Calculated properties

We ran r²SCAN on LiLa2Pt4Ge3 in P-4m2 and found that its formation energy per atom is -1.03 eV/atom.
We ran r²SCAN on CaAl4O7 in C2/c and found that its average net Bader charge per Ca atom is 1.64 e, its average net Bader charge per Al atom is 2.57 e and its average net Bader charge per O atom is -1.70 e.